Simulation summary

RPBE//rev-vdW-DF2 predicts that Rh(cod)(a) + O(a) → Rh(cyclo[CCH2CH2CHCHCH2CH2CH])(a) + OH(a) on the Rh(100) facet (cod: 1,5-cyclooctadiene) (remark: this method puts whole depositions too far uphill) has a reaction energy for separately adsorbed reactants and products of 0.24 eV.